Calculated properties

ordered Ge0.25Si0.75 (P3m1) (under biaxial strain of +2.4% in the (0001) plane) was studied in GW (G0W0 from PBE), where its calculated smallest direct gap equals 0.738 eV.

Within PBEsol, ZrSiC2 (R3m) (+1.6% uniaxial strain along [0001]) is found to have an average volume per atom of 13 Å³/atom.

Na2F3 (R-3c) was studied in WC (remark: doubtful: it relaxed to a cell whose proportions differ from the given one's by over 8%), where its density of states within about 0.2 eV of the Fermi energy equals 1.976 states/eV per atom.

ZnPt3 (Pm-3m) (at the lattice parameters of Pt3Sn) was studied in CHGNet 0.3.0 (machine-learned potential), where its arithmetic mean of the Voigt and Reuss shear moduli equals 5.48 GPa, its Young's modulus E in the Hill approximation equals 16.26 GPa, its stiffness matrix element C11 equals 169.0 GPa, its stiffness matrix element C12 equals 161.3 GPa, its stiffness matrix element C44 equals 6.91 GPa and its ν_VRH equals 0.483.

TaN (P63/mmc) was studied in PBE (remark: without LO-TO splitting), where its ω_max(Γ) equals 651 cm-1.

CuAgCl2 (P4/mmm) was studied in AM05, where its average volume per atom equals 19 Å³/atom.

Within PBEsol, Ni4Fe3Mn (P2/m) (under biaxial strain of -0.75% in the (001) plane) is found to have a density of states within about 0.2 eV of the Fermi energy of 0.947 states/eV per atom, a spin polarization around the Fermi energy of 16.44 %, a max. atomic spin moment m_s of 2.478 Bohr magnetons, an E_strain of 1.780 meV per atom and a mean in-plane stress (negative in compression) of -3.279 GPa.

Within rev-vdW-DF2, ZnGeO2 (P4mm) is found to have an average volume per atom of 15 Å³/atom.

Within MACE-MPA-0 (machine-learned potential), HfSiS (P4/nmm) (-1% biaxial strain in the (001) plane) (remark: without LO-TO splitting) is found to have an ω_max(Γ) of 311 cm-1.

Within PBE, NiRu2 (P-3m1) is found to have an average volume per atom of 13 Å³/atom.

Within MACE-MPA-0 (machine-learned potential), ordered YTa0.5Nb0.5O4 (C2) (under uniaxial strain of +0.75% in the [001] direction) (remark: without LO-TO splitting) is found to have an ω_max(Γ) of 772 cm-1.

A sheet of TiSnS2Se2 was studied in PBEsol, where its average nearest-neighbor distance ⟨d_NN⟩ equals 2.496 Å, its separation of the outermost nuclei along the surface normal equals 3.181 Å, its a-axis length equals 3.507 Å, its b lattice parameter equals 6.373 Å and its average distance from the Ti site to its 6 nearest neighbors equals 2.518 Å.

Within PBEsol, V2O2Te (I4_1md) is found to have an a-axis length of 5.702 Å, a c lattice constant of 9.370 Å, a ρ_calc of 5.701 g/cm3, an average nearest-neighbor distance ⟨d_NN⟩ of 2.017 Å, a shortest Te–neighbor distance in the first coordination shell of 2.666 Å and a longest Te bond length in the first coordination shell of 2.666 Å.

Zn2MgS3 (Cm) (Cm ordering) was studied in r2SCAN, where its energy per atom referenced to the Imm2 atomic arrangement equals 3.144 meV per atom.

Within PBE+D3, Al5NP4 (Imm2) (under uniaxial strain of +0.8% in the [010] direction) is found to have an electron effective mass of 0.43 mₑ.

Mn3CrTe4 (C2/m) was studied in optB88-vdW, where its magnetic moment equals 0.1 μB/atom.